Calculated properties

[DD-PBE0 on HSE06 geometries] sinoite (disilicon dinitride oxide), N–vacancy defect pair (N_{O}–V_{O}), 0 charge state, S = 1/2, symmetry close to Cs: total nitrogen spin population = 0.99 electrons, total oxygen spin population = 0.01 electrons, total silicon spin population = 0.01 electrons
[r2SCAN on HSE06 geometries] beta-silicon nitride, Ti in an interstitial position, charge state +1, total spin 3/2, approximate point group S6: total nitrogen spin population = 0.39 electrons, total silicon spin population = 0.26 electrons, total titanium spin population = 2.35 electrons
[HSE06 hybrid DFT] rutile SnO2 (P42/mnm), N on O's site next to a vacancy of O, charge +2, spin 1/2, about C2v symmetry: total nitrogen spin population = 0.94 electrons, total oxygen spin population = 0.09 electrons, total tin spin population = -0.03 electrons
[HSE06 hybrid DFT] alpha-quartz silicon dioxide (P3221), N on the O site, net charge +1, spin quantum number 1, approx. C1 local symmetry (remark: HSE06, which gave the structure, may spread the hole too far): total nitrogen spin population = 1.76 electrons, total oxygen spin population = 0.25 electrons, total silicon spin population = -0.01 electrons
[r2SCAN on HSE06 geometries] silicon, N in an interstitial position, 0 charge state, S = 1/2, symmetry close to Cs: total nitrogen spin population = 0.02 electrons, total silicon spin population = 0.98 electrons